Simulation summary

formula & method & remark & result \\
\hline
ML MoTe$_{2}$ in contact with Ir(100) & r2SCAN+rVV10 & - & rigid work of separation 1.78 J/m²; sheet-to-surface distance 2.44 angstrom; contact work function 5.75 eV; sheet-induced vacuum level shift -1.38 eV \\
ML SnS$_{2}$ in contact with Cu(110) & r2SCAN+rVV10 & the sheet didn't stay whole & rigid work of separation 3.42 J/m²; contact work function 4.48 eV; sheet-induced vacuum level shift 1.13 eV \\
ML WS$_{2}$ in contact with Cu(110) & r2SCAN+rVV10 & - & rigid work of separation 0.946 J/m²; sheet-to-surface distance 2.22 angstrom; contact work function 4.48 eV; sheet-induced vacuum level shift -0.0609 eV \\
monolayer arsenene on Co(10-10) & r2SCAN+rVV10 & the sheet didn't stay whole & rigid work of separation 1.92 J/m²; sheet-to-surface distance 1.94 angstrom; contact work function 4.80 eV; sheet-induced vacuum level shift -0.399 eV \\